Simulation summary

## FeNa₄O₃ [Cc], neutral H at an interstitial site (Hᵢ), 48 atoms per supercell
DFT-HSE06 results
theoretical electronic gap between occupied and empty levels: 1.173 eV
total spin moment ms of the cell: 23 Bohr magnetons
maximum local spin moment: 3.567 Bohr magnetons

## ordered GaAs₀.₅Sb₀.₅ [P1], Te incorporated on the Sb sublattice (Te_Sb) (site 3 of 4), 1 of 8 replaced
BLYP+D3 results
theoretical electronic gap between occupied and empty levels: 0.000 eV

## ZnNiLa₂O₆ [C2/m], neutral vacant La site (Va_La), 40 atoms per supercell
HSEsol results
theoretical electronic gap between occupied and empty levels: 0.000 eV
maximum local spin moment: 0.691 Bohr magnetons

## Ca2FeSbO6 [P21/c], neutral Ca vacancy, 40-atom cell
DD-RSH-CAM results
remark: not the ground state
theoretical electronic gap between occupied and empty levels: 1.715 eV
total spin moment ms of the cell: 18 Bohr magnetons
maximum local spin moment: 4.380 Bohr magnetons

## Cd5HgSe3Te3 [P3m1]
rSCAN results
theoretical electronic gap between occupied and empty levels: 0.191 eV

## Ga₃In₃PAs₅ [Cm]
DFT-PBEsol results
theoretical electronic gap between occupied and empty levels: 0.000 eV

## Ga₄In₃AsSb₆ [Cm], S incorporated on the Sb sublattice (S_Sb) (site 1 of 6), 1 of 18 replaced
DFT-HSE06 results
theoretical electronic gap between occupied and empty levels: 0.000 eV

## epsilon-FeSi [P213], Rh substituting for Fe, 1 in 32
DFT-PBEsol results
theoretical electronic gap between occupied and empty levels: 0.000 eV